DFT results

At the r²SCAN+rVV10 level, the band of the symmetric Zn-O stretch of O bonded to Al and two Zn (mixed with the Zn-O stretch of OH bonded to two Zn; In-O stretch of OH bonded to Al and In; one mode per cell) at the reacting site after the step O-AlCl2* + H2O → O-AlCl(OH)* + HCl (earlier: AlCl3 monomer binds at O-H and loses Cl as HCl) on amorphous InGaZnO4 slab bearing 6.9 OH per square nanometer of surface (A_cell = 1.2 nm²) (remark: not checked against measurements; one small patch, and a learned potential made the glass; noisy force constants; the product may have lower forms; less sure, as it couples to atoms that were held) shows a per-cell infrared absorption intensity for light polarized normal to the surface of 37 km/mol.
At the DFT (PBEsol) level, the band of the bend of OH bonded to Si (the lower in wavenumber of 2 such; one mode per cell) at the reacting site before the step O-Ru(EtCp)* + N2H4 → O-Ru(NHNH2)* + EtCpH (earlier: Ru(EtCp)(dmpd) binds at O-H and loses dmpd as Hdmpd; dmpd = 2,4-dimethylpentadienyl) on SiO2(101) (α-cristobalite, 4.9 single silanols/nm²) (A_cell = 1.6 nm²) (remark: not checked against measurements; another conformer than in r2SCAN+rVV10) shows a per-cell infrared absorption intensity for light polarized normal to the surface of 8.5 km/mol.
According to DFT (PBEsol), the band of the bend of SiH bonded to two Si and Sn (the higher in wavenumber of 2 such; one mode per cell) at the reacting site before the step H* + H* → H2(g) (at the two atoms of one dimer (Si-H and Sn-H)) on otherwise clean Si(001)-2×1 (2.4 nm² cell) (remark: not checked against measurements) has a per-cell infrared absorption intensity for light polarized normal to the surface of 0.0 km/mol.
According to r²SCAN+rVV10, the band of the skeletal bend at CH bonded to two C and Hf (mixed with the bend of CH bonded to two C and Hf; 2 modes per cell) at the reacting site after the step N-H* + Hf(MeCp)2Me(OMe) → N-Hf(MeCp)2(OMe)* + CH4 on β-Si3N4(0001) with 6.0 NH2 and 6.0 NH per nm² (1.5 nm² cell) (remark: not checked against measurements; the product may have lower forms) has a per-cell infrared absorption intensity for light polarized normal to the surface of 1.4 km/mol.